First-principles data

compound  space group  case  functional  result
HgBeTe2 (mercury beryllium telluride)  I-42d  -  r2SCAN+rVV10  bulk modulus B 52 GPa
Pb7Ti9O32 (lead titanium oxide)  Fmm2  spin-restricted  HSE06  enthalpy of formation -2.05 eV/atom
CaHf15Si16  Cm  -  r2SCAN  total magnetic moment per atom 0.00 μB per atom
LaYSc2Te6 (lanthanum yttrium scandium telluride)  P21/m  -  r2SCAN+rVV10  enthalpy of formation -1.61 eV/atom